DFT results

Crystal	Space group	Case	Functional	Remark	Result
ZnGaInO₄	P2/m	interstitial oxygen (Oᵢ), Ga and Zn arranged in rows, -1 charge state, total spin 1/2, symmetry close to Cs	r²SCAN on HSE06 geometries	this charge is never the stable one; the state is in doubt	spin population summed over all Ga atoms 0.00 electrons; spin population summed over all In atoms 0.00 electrons; spin population summed over all O atoms 1.01 electrons; spin population summed over all Zn atoms 0.00 electrons
GaN	-	gallium antisite on the nitrogen site (Ga_N), q = -1, S = 1/2, approximate Cs symmetry	PBEsol on HSE06 geometries	-	spin population summed over all Ga atoms 0.64 electrons; spin population summed over all N atoms 0.36 electrons
quartz (SiO₂)	P3₂21	phosphorus–gallium complex (P_Si–Ga_Si), q = -1, S = 1/2, approximately C1 symmetry	r²SCAN on HSE06 geometries	this charge is never the stable one	spin population summed over all Ga atoms 0.00 electrons; spin population summed over all O atoms 0.46 electrons; spin population summed over all P atoms 0.52 electrons; spin population summed over all Si atoms 0.01 electrons
β-Ga₂O₃	-	oxygen–oxygen complex (Oᵢ–Oᵢ), charge state -1, total spin 1/2, approximate point group Ci (-1)	r²SCAN on HSE06 geometries	this charge is never the stable one	spin population summed over all Ga atoms 0.00 electrons; spin population summed over all O atoms 1.00 electrons
GaP	-	gallium vacancy (V_Ga), 0 charge state, S = 3/2, nearly tetrahedral (Td) symmetry	DD-PBE0 on HSE06 geometries	-	spin population summed over all Ga atoms 0.29 electrons; spin population summed over all P atoms 2.71 electrons